formula & symmetry & case & method & remark & surface formation energy [J/m^2] & observed \\
\hline
(101) LiCuS surface & P4$_{2}$/mmc & 12.7 Å film & r2SCAN & - & 0.31 & - \\
(100) YSc$_{2}$In$_{2}$N$_{5}$ surface & C2/m & 18.7 Å film & PBEsol & - & 2.28 & - \\
WGe2 & I4/mmm & (001) surface, 8.2 Å film & PBE & - & 1.41 & - \\
KO3Br & R3m & (11-20) surface, 14.8 Å film & WC & doubtful: it includes the strain energy of another functional's geometry & 0.14 & - \\
Fe2CoNi & Cm & (010) surface, 5.0 Å film & SevenNet-0 (machine-learned potential) & - & 2.41 & - \\
(10$\bar{1}$0) ordered ZnS$_{0.5}$Se$_{0.5}$ surface & P6$_{3}$mc & 6.8 Å film & PET-OMat-S+D3(BJ) (machine-learned potential) & - & 0.64 & - \\
(100) WGeSn surface & C2/m & 4.3 Å film & PET-OMAD-S (machine-learned potential) & - & 1.22 & - \\
Sc2InN3 & P-3m1 & (10-10) surface, 8.5 Å film & PET-OMat-S (machine-learned potential) & - & 2.57 & - \\
Hf2ZrC3 & P-3m1 & (10-10) surface, 8.6 Å film & optB88-vdW & doubtful: it includes the strain energy of another functional's geometry & 4.11 & - \\
(110) half-Heusler ScAuSn surface & - & 11.3 Å film & PET-OMAD-S (machine-learned potential) & - & 1.37 & - \\
Ga5As4Sb & R3m & (11-20) surface, 8.1 Å film & MACE-MPA-0 (machine-learned potential) & - & 0.49 & - \\
(001) ordered TiSi$_{0.5}$Ge$_{1.5}$ surface & P2/c & 6.5 Å film & PBEsol & - & 1.81 & - \\
Ag & Fm-3m & (001) surface, 8.1 Å film & SevenNet-0 (machine-learned potential) & - & 0.85 & Ag (Fm-3m): mean surface energy 1.14 J/m² (crystal-vapor) \\
LiCuO2 & C2/m & (100) surface, 10.0 Å film & WC & - & 0.45 & - \\
(111) VAg$_{3}$ surface & Pm$\bar{3}$m & 9.5 Å film & LDA & doubtful: it includes the strain energy of another functional's geometry & 1.46 & - \\
(0001) V$_{2}$Mn surface & P$\bar{3}$m1 & 7.8 Å film & PBE & doubtful & 2.79 & - \\
(111) L12 Ni$_{3}$Fe surface & - & 10.2 Å film & EAM (force field) & - & 1.66 & - \\
(0001) corundum-type indium oxide surface & - & 9.8 Å film & MACE-MPA-0 (machine-learned potential) & - & 1.13 & - \\
PbCl2 & Fm-3m & (110) surface, 12.2 Å film & r2SCAN & doubtful: it includes the strain energy of another functional's geometry & 0.22 & - \\
(110) Zr$_{2}$PtCu surface & P4/mmm & 9.4 Å film & PBEsol & - & 1.68 & - \\
LaBO3 & Pnma & (010) surface, 5.1 Å film & SevenNet-l3i5 (machine-learned potential) & - & 1.08 & - \\
(11$\bar{2}$0) Cd$_{2}$ZnTe$_{3}$ surface & P3m1 & 4.6 Å film & AM05 & doubtful: it includes the strain energy of another functional's geometry & 0.19 & - \\
InSe (indium monoselenide) & Pnnm & (001) surface plane, 8.3 Å film & PBEsol+D3(BJ) & doubtful: it includes the strain energy of another functional's geometry & 0.74 & - \\
Zr2TaC3 & P-3m1 & (10-10) surface, 5.6 Å film & PET-OMat-S (machine-learned potential) & - & 3.01 & - \\
(010) SnMgO$_{2}$ surface & P2$_{1}$/m & 5.3 Å film & r2SCAN & doubtful: it includes the strain energy of another functional's geometry & 0.95 & - \\
(11$\bar{2}$0) BaAlSi surface & P$\bar{6}$m2 & 8.6 Å film & r2SCAN & - & 0.88 & - \\
(0001) Zr$_{3}$Al surface & P6$_{3}$/mmc & 7.5 Å film & PET-OMAD-S (machine-learned potential) & - & 1.67 & - \\
(110) L10 NiPd surface & - & 7.5 Å film & r2SCAN & doubtful: it includes the strain energy of another functional's geometry & 1.91 & - \\
SnSiO4 & Cmmm & (010) surface, 6.5 Å film & PBEsol & doubtful: it includes the strain energy of another functional's geometry & 1.09 & - \\
WN$_{2}$ (tungsten dinitride) & P$\bar{6}$m2 & (11$\bar{2}$0) surface plane, 4.3 Å film & PBEsol & - & 3.72 & - \\
(100) Fe$_{2}$Ni$_{3}$ surface & C2/m & 7.2 Å film & PBEsol & - & 2.74 & - \\
(010) TiHf$_{2}$NbC$_{4}$ surface & C2/m & 6.4 Å film & PET-MAD-S 1.6 (machine-learned potential) & - & 3.64 & - \\